| Compound | System | Theory | Result |
|---|---|---|---|
| polar orthorhombic (Pca21) ZrO2 with In on 6.25% of the cation sites and Ta on 6.25% of the cation sites | stress-free, one quasi-random Zr28In2Ta2O64 cell | r2SCAN+rVV10 | effective coordination number of indium 6.5; mean interatomic distance from In to its bonded neighbors 2.195 Å; effective coordination number of zirconium 6.7; mean interatomic distance from Zr to its bonded neighbors 2.145 Å; effective coordination number of tantalum 6.6; mean interatomic distance from Ta to its bonded neighbors 2.044 Å |
| O-deficient, In-doped monoclinic HfO2 (P21/c), 12.5% of cation sites holding In and 3.12% of O sites empty for charge neutrality | stress-free, Hf28In4O62 SQS supercell, one configuration | r2SCAN+rVV10 | effective coordination number of indium 6.0; mean interatomic distance from In to its bonded neighbors 2.167 Å; effective coordination number of hafnium 6.6; mean interatomic distance from Hf to its bonded neighbors 2.120 Å; effective coordination number of oxygen 3.4; mean interatomic distance from O to its bonded neighbors 2.126 Å |